* corundum (alumina), complex of Mg on the Al site and C on the Al site, charge 0, C1 symmetry, atom: the defect's C, with 3 O as neighbours: r2SCAN Einstein wavenumber ν̃_E in the stiffest direction with the remaining atoms held fixed 1290 cm^-1, second-highest vibrational wavenumber from the single-atom partial Hessian (all other atoms frozen) 1194 cm^-1, lowest vibrational wavenumber from the single-atom partial Hessian (all other atoms frozen) 721 cm^-1
* amorphous 1:1:4 indium-gallium-zinc oxide, O atom (neighbours Ga at 1.82 Å (which has 4 O), Zn at 1.98 Å (4 O), Zn at 2.04 Å (4 O), Zn at 2.13 Å (5 O)), defect-free, quenched sample 3: LAK ΔSCF on r²SCAN geometries (remark: not checked against measurements; a learned potential made the glass) O 1s core-level binding energy shift relative to the O average in the defect-free film 0.18 eV
* amorphous oxide of Ga and Zn in the atomic ratio 2:1, Ga atom (neighbours O at 1.81, 1.83, 1.86 and 1.96 Å; nearest metal Zn at 2.74 Å; 4.65 Å from the defect) at an O vacancy (charge +1; the missing O was bonded to 3 Ga; nearest metals Ga at 1.8 Å, Ga at 1.9 Å, Ga at 2.7 Å, Ga at 3.4 Å and Zn at 3.4 Å): HSE06 on r²SCAN geometries (remark: a learned potential made the glass; this form is never the stable one in HSE06) Ns↑ − Ns↓ in the atom's PAW sphere 0.005 electrons, spin-up minus spin-down p occupancy of the atom's PAW sphere 0.005 electrons, d-orbital spin population in the atom's PAW sphere 0.000 electrons
* SiCl2N(C(CH3)(NCH3))(CH3) adsorbed on Ru/Si-terminated CsCl-type RuSi(110): optB88-vdW//rev-vdW-DF2 (remark: the same calculation in rev-vdW-DF2 missed its lab check) formation energy with respect to gaseous CH4, NH3, SiH4, HCl and H2 -0.03 eV
* dissociation of SiFBr3⁻ into SiFBr2 and Br⁻ in the gas phase: ωB97M-V//ωB97X-D3(BJ) (remark: not checked against measurements) dissociation energy (T = 0 K) 1.75 eV
* clean Si(001)-2×1 with one As atom just underneath the site, reaction PH3(g) → PH2* + H* (dissociative adsorption) at the two atoms of one dimer (bare Si and bare Si), 2.36 nm² cell: RPBE//r²SCAN+rVV10 (remark: not checked against measurements; its electronic state is in doubt) reaction energy with the separated reactants as the zero of energy, to the product -1.56 eV
* rhombohedral PZT 50/50 (space group R3m), N on the O site, on the 9b site with 1 Zr + 1 Ti + 1 Pb neighbours at a mean 2.19 Å: r2SCAN Q_Bader(N), q = +5 0.35 e, Q_Bader(N), q = +4 0.03 e, Q_Bader(N), q = -1 -1.57 e
* tetragonal Al3Ru2 (space group I4/mmm), randomly distributed Ru_Al substitutional defects, 12.0 per 100 lattice sites, or 20% of the Al sites: PBEsol (remark: a cell changed shape, which a film might not allow) r.m.s. atomic displacement √⟨u²⟩ relative to the lattice sites 0.14 Å, largest principal strain against the perfect crystal at equal volume (in any cell, uncertain by up to 2 points) 3.7 %
* clean Si(001)-2×1, strained by +3.0% in its plane, reaction SiH4(g) → SiH3* + H* (dissociative adsorption) at the two atoms of one dimer (bare Si and bare Si), 2.51 nm² cell: r²SCAN+rVV10 TS distance between the two Si atoms that become bonded 2.85 Å, R(H-Si) in the transition-state geometry, new bond 1.61 Å, TS bond length of the Si–H bond that is cleaved 1.69 Å, lower bound on the imaginary mode frequency at the first-order saddle point 155 cm^-1
* rhombohedral zirconium monochloride (space group R-3m), r2SCAN structure: PBEsol (remark: without dispersion, so weakly bound layers or chains may lie too far apart; the lattice has imaginary phonons at 295 K in one or more functionals) average Fermi velocity 2.25 ×10⁵ m/s
* gas-phase dissociation YCl2(SMe)⁻ → YCl2⁻ + SMe: ωB97M-V//ωB97X-D3(BJ) (remark: not checked against measurements) dissociation energy (T = 0 K) 3.44 eV
* aqueous conversion of [In(C5H7O2)(OH)(H2O)3]⁺ (octahedral, singlet, ligand bound by 2 carbonyl O) to [In(C5H7O2)(OH)(H2O)2]⁺ (trigonal bipyramidal, singlet, ligand bound by 2 carbonyl O), balanced by liquid water; ligand, in any protonation state: acetylacetonate: ωB97M-V/SMD//B3LYP-D4 with no outer waters (remark: not checked against measurements) standard ΔG at 25 °C 17.5 kJ mol⁻¹
* Langmuir–Hinshelwood step EtCp_ad + O_ad → cyclo[C(CHCH3)CHCHCHCH]_ad + OH_ad on Ir(111): harmonic transition-state theory on RPBE//rev-vdW-DF2 (remark: the barrier may be too low, as DFT didn't follow the whole path) lg(kf/s⁻¹) at 200 °C, site-normalised, unit coverages 3.4, lg(kf/s⁻¹) at 300 °C, site-normalised, unit coverages 5.1, lg(kf/s⁻¹) at 400 °C, site-normalised, unit coverages 6.3, lg(k_rev/s⁻¹) at 300 °C, site-normalised, unit coverages 3.8
* surface reaction CH3CH2NHCH3_ads → CH3CHNHCH3_ads + H_ads on single-crystal Rh(111): harmonic transition-state theory on r²SCAN+rVV10//rev-vdW-DF2 (remark: the same calculation in rev-vdW-DF2 missed its lab check on barriers; the slab's lower magnetic state isn't used) 200 °C forward rate constant, log10(k/s⁻¹) 7.4, 300 °C forward rate constant, log10(k/s⁻¹) 8.3, 400 °C forward rate constant, log10(k/s⁻¹) 9.0, lg(k_rev/s⁻¹) at 300 °C, site-normalised, unit coverages 5.1, log10 of the fraction of gas-phase collisions with the surface that lead to reaction at 300 °C 0.0
* isolated neutral Na–In atom pair, lowest electronic state found, relative to the separate atoms: scalar-relativistic ωB97M-V (remark: not checked against measurements) interatomic potential energy U(r) at r = 0.5 Å 1050.5 eV, interatomic potential energy U(r) at r = 0.6 Å 596.6 eV, interatomic potential energy U(r) at r = 0.7 Å 362.5 eV, interatomic potential energy U(r) at r = 0.8 Å 232.8 eV, interatomic potential energy U(r) at r = 0.9 Å 152.7 eV, interatomic potential energy U(r) at r = 1 Å 97.15 eV
* Mo(OH)Cl4 on Mo(110): RPBE//rev-vdW-DF2 (remark: the same calculation in rev-vdW-DF2 missed its lab check; some starts fell apart, so it may be short-lived) formation energy (reference phases: Mo(s), HCl(g), H2O(g), H2(g)) -4.23 eV
* methylated a-SiO2 slab modeling SiOCH, bearing 2.8 Si-CH3 groups and 1.4 OH groups per nm², reaction O-H* + Ta(NtBu)(NMe2)3 → O-Ta(NtBu)(NMe2)2* + HNMe2 (Ta(NtBu)(NMe2)3 = (tert-butylimido)tris(dimethylamido)tantalum) at a full inhibitor layer of (dimethylamino)trimethylsilane (bound by SiMe3(NMe2) + H* → SiC3H9* + C2H7N; 0.7 per nm²), 1.45 nm² cell: r²SCAN+rVV10 (remark: one patch of a glass that a learned potential made; the slab may have a lower form) length of the reacting H–N bond in the transition-state structure 1.27 Å, length of the reacting Ta–O bond in the transition-state structure 3.02 Å, length of the reacting O–H bond in the transition-state structure 1.21 Å, length of the reacting Ta–N bond in the transition-state structure 2.16 Å
* amorphous 3:1:1 indium-gallium-zinc oxide, O atom (bonded to 2 In, 1 Ga and 1 Zn; 3.55 Å from the defect) at an O vacancy (charge +2; the missing O was bonded to 2 In and 2 Zn; nearest metals Zn at 2.2 Å, Zn at 2.7 Å, In at 2.9 Å, Ga at 3.1 Å and Ga at 3.1 Å): HSE06 on r²SCAN geometries (remark: such values missed their lab check; a learned potential made the glass) ¹⁷O quadrupolar coupling constant C_Q -2.80 MHz
* organosilicate glass (SiCOH) with CH3/Si = 1/3 (Si30C10O55H30 model), reaction Si-CH3 + HF → Si-F + CH4 of one molecule with one Si-CH3 bond, at one 1.83 Å bond picked for a low transition state, with the attacked Si bonded to 3 O and 1 C, and the leaving C to 3 H and 1 Si at angles of 109°, 111° and 113° to the bond: r²SCAN+rVV10 (remark: the glass is a bond-switching model) ZPE(pre-reaction complex) − ZPE(free molecule) − ZPE(empty glass) 0.08 eV, change in zero-point energy from the isolated gas molecule and empty glass to the transition state -0.03 eV, ZPVE correction to the reaction energy (free molecule and guest-free glass as reactants, by-product released to the gas phase) 0.04 eV
* amorphous In-Zn oxide (In:Zn = 1:3), Zn atom (bonded to 5 O; 3.68 Å from the defect) at interstitial H (charge -1; as a hydroxyl; nearest metals In at 2.4 Å, Zn at 2.5 Å, Zn at 2.6 Å, Zn at 2.8 Å and Zn at 2.9 Å): r2SCAN (remark: such values missed their lab check; a learned potential made the glass; it may ionize in a larger cell; metals trap two of the electrons, and in HSE06 such forms are almost never as stable as charge +1; includes a lasting rearrangement of the glass) C_Q(⁶⁷Zn) -13.7 MHz, electric field gradient asymmetry parameter 0.38
* Al(CH3CH(CH2)CH3)2Br on Al-terminated Al3Ti(110): RPBE//rev-vdW-DF2 (remark: the same calculation in rev-vdW-DF2 missed its lab check; some starts fell apart, so it may be short-lived) adsorption energy E_ads (negative = bound) 0.00 eV, formation energy (reference phases: Al(s), HBr(g), CH4(g), H2(g)) 5.24 eV
* added Al atom in a-ZrO2, charge +3, mean over cells: r2SCAN (remark: a learned potential made the glass) Bader atomic charge of Al at the TS of the hop 2.56 e, M_tot (migration transition state) 0 μB, NN distance of Al (migration transition state, TS) 1.72 Å, saddle-point strain energy of the amorphous network during migration 6.72 eV
* gas-phase reaction CoCp2 → Co + [CH]1[CH][CH][CH]([CH]2[CH][CH][CH][CH]2)[CH]1: ωB97M-V//PBE0-D3(BJ) (remark: this method missed its lab check on main-group barriers; the saddle lies below the separated products; spin-contaminated; a ground state's spin is unsure; a bond opens before this saddle, over an unknown barrier; the products need a change of spin) single-step activation enthalpy at 298 K 294.6 kJ mol⁻¹
* F at the coherent interface of W(001) with TiN(001), most stable site, one solute atom per 0.80 nm², matched at 1:1 surface cells, rotated by 0°, TiN strained by 5.9% and 5.9%: r2SCAN (remark: an idealized interface, with no sites tried inside the TiN; a lower, rearranged form isn't counted) smallest F-Ti spacing around the F solute 2.02 Å, smallest F-W spacing around the F solute 2.10 Å, smallest F-N spacing around the F solute 2.20 Å, atoms-in-molecules (AIM) charge of the F solute atom -0.81 e, Voronoi atomic volume of segregated F 10.2 Å3
* an NbOI2-type monolayer of NbOCl2, at +2% strain along the metal-oxygen chain axis with the other axis held, relaxed from a polar start: r²SCAN+rVV10 (remark: not checked against measurements) valence band maximum relative to the vacuum above (at 0.75 of the way from X to S) -6.265 eV, CB edge position (Y point) vs. top vacuum level -4.989 eV
* free-standing ZrO2 slab (parent phase: monoclinic P21/c, orientation: (-101), cation layers: 12), bare: r²SCAN+rVV10 (remark: the same calculation in HSE06 missed its lab check; the k-mesh can miss a band edge) ionisation energy from the bulk band edge (mean of both faces) 6.54 eV
* amorphous InGaZnO4 of low density (5.24 g/cm³), Ga atom (neighbours O at 1.82, 1.85, 1.86 and 1.91 Å; nearest metal Ga at 2.76 Å; 1.93 Å from the defect) at an O vacancy (charge +2; the missing O was bonded to 1 In and 2 Ga; nearest metals Ga at 1.9 Å, Ga at 2.2 Å, In at 2.7 Å, Ga at 3.2 Å and Zn at 3.5 Å): HSE06 on r²SCAN geometries (remark: such values missed their lab check; a learned potential made the glass) C_Q (e²qQ/h) of ⁷¹Ga 29.7 MHz, electric field gradient asymmetry parameter 0.20
* reaction AlH3(N(CH3)3)* → AlH3* + N(CH3)3* on Al/Ni-terminated NiAl(110) precovered with 6.4 Cl per nm², 0.94 nm² cell: r²SCAN+rVV10//rev-vdW-DF2 (remark: the same calculation in rev-vdW-DF2 missed its lab check on clean surfaces' barriers; the search may have missed a lower arrangement of the layer; only an estimate, as no saddle converged; the clean surface's value is doubtful) ETS(covered) − ETS(clean), both relative to the gas phase 0.03 eV
* polar o-Hf0.5Zr0.5O2 with 6.25% of the cations replaced by La and 1.56% of the O sites left vacant as compensation, (111) film at -2% biaxial strain, one quasi-random Hf15Zr15La2O63 cell, uniform polarization reversal with the polar and spacer layers swapping roles: r²SCAN+rVV10 (remark: not checked against measurements) energy of the switched state relative to the initial state, with the dopant sites unchanged 33.5 meV per formula unit, spontaneous polarisation along c, taken as half the switched charge 51.6 μC/cm², out-of-plane spontaneous polarization 30.7 μC/cm²
* 4H-silicon carbide, B on the C site, 4H polytype, charge 0, spin 1/2, on the quasi-cubic site of C, about C1 symmetry, nucleus: C with 4 Si at 1.87 to 1.90 Å, 3.15 Å from the atom with the most spin: HSE06 smallest-magnitude principal component of the carbon-13 HFC tensor -0.21 MHz, A(¹³C) principal value (second largest in magnitude) -0.62 MHz, principal ¹³C hyperfine coupling constant of largest magnitude 7.90 MHz, core polarisation term of the ¹³C isotropic HFCC -2.87 MHz
* β-Si3N4(0001) with 6.0 F and 6.0 NH per nm², reaction Si* + F* + CH3OH(g) → Si(OCH3)* + HF(g) at a top Si atom (originally bonded to 3 N and 1 F), 1.50 nm² cell: HSE06-D3(BJ)//r²SCAN+rVV10 (remark: not checked against measurements) ligand-uptake reaction energy 0.33 eV
* SiH4* decomposition to SiH3* + H* on the Si termination of C49-TiSi2(021) in the a < c < b cell setting: harmonic transition-state theory on r²SCAN+rVV10//rev-vdW-DF2 (remark: the same calculation in rev-vdW-DF2 missed its lab check on barriers) 200 °C forward rate constant, log10(k/s⁻¹) 12.3, 300 °C forward rate constant, log10(k/s⁻¹) 12.3, 400 °C forward rate constant, log10(k/s⁻¹) 12.3, lg(k_rev/s⁻¹) at 300 °C, site-normalised, unit coverages 1.3, log10 of the fraction of gas-phase collisions with the surface that lead to reaction at 300 °C -1.1